Simulation summary

Ti2VO5 (Cc, #9)
functional: r²SCAN+U
crystal density: 4.40 g/cm3

RbTi3NbO9 (Pmn21, #31)
functional: r²SCAN
crystal density: 4.24 g/cm3
formation energy with respect to competing phases: 0 meV atom⁻¹
atomisation energy per atom: 6.47 eV atom⁻¹

NaHoHf2O6 (Imm2, #44)
functional: r²SCAN+rVV10
crystal density: 8.45 g/cm3
formation energy with respect to competing phases: 56 meV atom⁻¹

Ba2CaWO6 (I4/m, #87)
functional: r²SCAN
crystal density: 6.66 g/cm3
formation energy with respect to competing phases: -69 meV atom⁻¹
atomisation energy per atom: 6.19 eV atom⁻¹

NdZrSb (I4/mmm)
functional: r²SCAN
crystal density: 7.32 g/cm3
formation energy with respect to competing phases: 18 meV atom⁻¹
N(EF): 0.85 per eV per atom

Lu24Cu23InO72 (P-1, #2)
functional: r²SCAN+U
crystal density: 8.77 g/cm3
formation energy with respect to competing phases: 80 meV atom⁻¹

Mg8ZnN6 (P63/mcm, #193)
functional: r²SCAN
crystal density: 3.07 g/cm3
formation energy with respect to competing phases: 51 meV atom⁻¹
atomisation energy per atom: 3.71 eV atom⁻¹

CdGaON (Pca21, #29)
functional: r²SCAN+rVV10
crystal density: 6.62 g/cm3
formation energy with respect to competing phases: 49 meV atom⁻¹
atomisation energy per atom: 3.98 eV atom⁻¹

Al2Se2S (Cc, #9)
functional: r²SCAN+rVV10
crystal density: 3.40 g/cm3
formation energy with respect to competing phases: 14 meV atom⁻¹
atomisation energy per atom: 4.26 eV atom⁻¹

hexagonal W2N3
functional: r²SCAN
crystal density: 11.80 g/cm3
formation energy with respect to competing phases: 376 meV atom⁻¹
atomisation energy per atom: 6.25 eV atom⁻¹
N(EF): 0.37 per eV per atom

Fe3TiO6 (P1, #1)
functional: r²SCAN+U
crystal density: 4.98 g/cm3
formation energy with respect to competing phases: 11 meV atom⁻¹

Heusler Au2ZrIn (Fm-3m)
functional: r²SCAN
crystal density: 12.85 g/cm3
N(EF): 0.31 per eV per atom

alpha-LiAlO2 (R-3m)
functional: r²SCAN
crystal density: 3.43 g/cm3
formation energy with respect to competing phases: -86 meV atom⁻¹
atomisation energy per atom: 5.68 eV atom⁻¹
expt.: density = 3.41 g/cm³ (α)

CrB4 (Pnnm, #58)
functional: r²SCAN+rVV10
crystal density: 4.35 g/cm3
formation energy with respect to competing phases: -65 meV atom⁻¹
atomisation energy per atom: 6.07 eV atom⁻¹
N(EF): 0.07 per eV per atom
expt.: density = 4.25 g/cm³ (theoretical density)

tulameenite (FePt2Cu)
functional: r²SCAN
crystal density: 15.46 g/cm3
formation energy with respect to competing phases: 22 meV atom⁻¹
atomisation energy per atom: 5.27 eV atom⁻¹
N(EF): 0.29 per eV per atom
expt.: density = 14.9 g/cm³ (tulameenite)

NiAu3 (P4/mmm, #123)
functional: r²SCAN
crystal density: 17.16 g/cm3
formation energy with respect to competing phases: 54 meV atom⁻¹
atomisation energy per atom: 3.68 eV atom⁻¹
N(EF): 0.20 per eV per atom

MgAl2Se2S2 (R-3m, #166)
functional: r²SCAN
crystal density: 3.16 g/cm3
formation energy with respect to competing phases: 84 meV atom⁻¹
atomisation energy per atom: 4.04 eV atom⁻¹

AgBi8Ga16S31 (P1)
functional: r²SCAN
crystal density: 4.64 g/cm3
formation energy with respect to competing phases: 44 meV atom⁻¹
atomisation energy per atom: 3.48 eV atom⁻¹

Y4CdS2 (Cmcm)
functional: r²SCAN+rVV10
crystal density: 5.09 g/cm3
formation energy with respect to competing phases: 2 meV atom⁻¹
atomisation energy per atom: 5.01 eV atom⁻¹
N(EF): 0.69 per eV per atom

ZrFeP (Pnma)
functional: vdW-DF-cx
crystal density: 7.21 g/cm3
formation energy with respect to competing phases: -135 meV atom⁻¹
N(EF): 0.78 per eV per atom

Ti3NbC4 (Cmmm), no spin
functional: r²SCAN
crystal density: 5.66 g/cm3
atomisation energy per atom: 7.29 eV atom⁻¹
N(EF): 0.226 per eV per atom

NaHo9Si6O26 (P3)
functional: r²SCAN
crystal density: 6.91 g/cm3
formation energy with respect to competing phases: 5 meV atom⁻¹

In12Sb(PF6)11F6 (P-3m1, #164)
functional: r²SCAN
crystal density: 3.65 g/cm3
formation energy with respect to competing phases: 56 meV atom⁻¹
atomisation energy per atom: 3.98 eV atom⁻¹

stillwellite (CeSiBO5) (P31, #144)
functional: r²SCAN
crystal density: 4.74 g/cm3
formation energy with respect to competing phases: -24 meV atom⁻¹
atomisation energy per atom: 6.84 eV atom⁻¹
expt.: density = 4.61 g/cm³ (stillwellite)